Calculated properties

Within GGA-PBEsol, monoclinic Ge7 Si5 (Cm, No. 8) (P = 1 GPa) is found to have a volume of 21.4 Å³/atom.

orthorhombic As1 Cl1 Ga1 Li1 (I2_12_12_1, No. 24) was studied in PET-MAD-S 1.6+D3(BJ) (machine-learned potential), where its lowest optical phonon at the zone centre (negative if imaginary) equals 80.10 cm⁻¹.

A nanosheet of TaWS4 (tantalum tungsten sulfide) was studied in r²SCAN (remark: doubtful: it includes the strain energy of another functional's geometry), where its energy of formation equals -1.05 eV/atom.

Within GGA-PBEsol, hexagonal elemental antimony (Sb) (P6_3/mmc, No. 194) (remark: doubtful) is found to have an energy relative to the Pm-3m structure of 185.7 meV/atom.